HZO (HfZrO₄) (Pc, monoclinic), fluorine-on-oxygen substitution neighboring a tantalum-on-hafnium substitution, polar orthorhombic phase, Hf and Zr in alternate (001) planes, charge -1, spin 1/2, on the O site with 2 Hf and 2 Zr at a mean 2.19 Å, about C1 symmetry, nucleus: O with 2 Zr at 2.04 to 2.21 Å and 1 Hf at 2.11 Å, 3.56 Å from the atom with the most spin / PBEsol on HSE06 geometries (remark: this charge is never the stable one) / isotropic ¹⁷O HFCC: -8.13 MHz / uniaxial hyperfine constant b of the oxygen-17 nucleus (A∥ = a + 2b): -2.72 MHz / ¹⁷O quadrupolar coupling constant CQ: 1.21 MHz / spin-up minus spin-down electron count in the atom's Voronoi cell: 0.038 electrons
theta-aluminum oxide, silicon-on-aluminum substitution neighboring hydrogen at an interstitial site, charge +1, spin 1/2, on the Al site with 4 O at a mean 1.77 Å, about C1 symmetry, nucleus: O with 1 Si at 1.66 Å and 2 Al at 1.91 to 1.96 Å, 2.16 Å from the atom with the most spin / PBEsol on HSE06 geometries (remark: this charge is never the stable one) / isotropic ¹⁷O HFCC: -53.2 MHz / uniaxial hyperfine constant b of the oxygen-17 nucleus (A∥ = a + 2b): -10.1 MHz / spin-up minus spin-down electron count in the atom's Voronoi cell: 0.061 electrons
monoclinic zirconium dioxide (P2₁/c, monoclinic), chlorine-on-oxygen substitution neighboring hydrogen at an interstitial site, charge -1, spin 1/2, on the O site with 3 Zr at a mean 2.09 Å, about C1 symmetry, nucleus: O with 4 Zr at 2.12 to 2.27 Å, 2.12 Å from the atom with the most spin / DD-PBE0 on HSE06 geometries / isotropic ¹⁷O HFCC: 1.41 MHz / uniaxial hyperfine constant b of the oxygen-17 nucleus (A∥ = a + 2b): -6.12 MHz / ¹⁷O quadrupolar coupling constant CQ: -0.46 MHz / spin-up minus spin-down electron count in the atom's Voronoi cell: 0.062 electrons
HfSiO4 (I41/amd), Y on Hf's site, charge 0, spin 1/2, about C1 symmetry, nucleus: O with 1 Si at 1.60 Å, 1 Hf at 2.14 Å and 1 Y at 2.36 Å, 2.45 Å from the atom with the most spin / DD-PBE0 on HSE06 geometries (remark: the defect's images may have set the spin's place) / isotropic ¹⁷O HFCC: -4.02 MHz / uniaxial hyperfine constant b of the oxygen-17 nucleus (A∥ = a + 2b): -12.9 MHz / ¹⁷O quadrupolar coupling constant CQ: 3.63 MHz / spin-up minus spin-down electron count in the atom's Voronoi cell: 0.071 electrons
monoclinic HfO2 (P21/c), La on Hf's site next to interstitial Cu, charge +1, spin 1/2, about C1 symmetry, nucleus: O with 1 Cu at 1.91 Å, 2 Hf at 2.06 to 2.17 Å and 1 La at 2.34 Å, 1.91 Å from the atom with the most spin / HSE06 hybrid DFT / isotropic ¹⁷O HFCC: -39.3 MHz / uniaxial hyperfine constant b of the oxygen-17 nucleus (A∥ = a + 2b): -15.7 MHz / ¹⁷O quadrupolar coupling constant CQ: -4.10 MHz / quadrupole asymmetry parameter: 0.56 / spin-up minus spin-down electron count in the atom's Voronoi cell: 0.086 electrons / integrated s spin density inside the atomic PAW sphere: 0.005 electrons
beta-gallium(III) oxide, lithium-on-gallium substitution neighboring a nitrogen-on-oxygen substitution, charge 0, spin 1/2, on the O site with 3 Ga at a mean 1.91 Å and the Ga site with 6 O at a mean 2.00 Å, about C1 symmetry, nucleus: O with 3 Ga at 1.83 to 1.99 Å, 2.63 Å from the atom with the most spin / r²SCAN on HSE06 geometries (remark: in a test radical the isotropic part was over 25% off the all-electron value) / isotropic ¹⁷O HFCC: -7.83 MHz / uniaxial hyperfine constant b of the oxygen-17 nucleus (A∥ = a + 2b): -4.42 MHz
rock-salt magnesium oxide, boron-on-magnesium substitution neighboring a titanium-on-magnesium substitution, charge 0, spin 3/2, about C1 symmetry, nucleus: O with 1 B at 1.51 Å, 4 Mg at 2.03 to 2.43 Å and 1 Ti at 2.26 Å, 2.26 Å from the atom with the most spin / r²SCAN on HSE06 geometries (remark: a state with opposed spins is lower; the ground state is unsure; in a test radical the isotropic part was over 25% off the all-electron value) / isotropic ¹⁷O HFCC: -26.9 MHz / uniaxial hyperfine constant b of the oxygen-17 nucleus (A∥ = a + 2b): -2.20 MHz
c-indium(III) oxide, germanium-on-indium substitution neighboring a magnesium-on-indium substitution, charge +1, spin 1/2, on the In site with 6 O at a mean 2.18 Å and the In site with 6 O at a mean 2.19 Å, about C1 symmetry, nucleus: O with 1 Mg at 2.09 Å and 3 In at 2.21 to 2.23 Å, 2.53 Å from the atom with the most spin / DD-PBE0 on HSE06 geometries (remark: a lower, rearranged state exists) / isotropic ¹⁷O HFCC: -29.4 MHz / uniaxial hyperfine constant b of the oxygen-17 nucleus (A∥ = a + 2b): -25.3 MHz / ¹⁷O quadrupolar coupling constant CQ: -1.92 MHz / spin-up minus spin-down electron count in the atom's Voronoi cell: 0.150 electrons